Computed values

LAK on r2SCAN geometries run on amorphous mixed oxide of indium, gallium and zinc in the atomic proportions 10:1:1, In atom (with a share of the trapped electrons; neighbours O at 2.12, 2.16, 2.16 and 2.16 Å; nearest metal Ga at 2.81 Å; 5.45 Å from the defect) at interstitial H (charge -1; as a hydroxyl; nearest metals In at 2.6 Å, Ga at 2.7 Å, In at 2.7 Å, In at 2.7 Å and In at 2.8 Å) (remark: such values missed their lab check, which had only other elements; a learned potential made the glass; it may ionize in a larger cell; metals trap two of the electrons, and in HSE06 such forms are almost never as stable as charge +1) finished: C_Q (e²qQ/h) of ¹¹⁵In = -141 MHz, asymmetry parameter η of the electric field gradient tensor = 0.57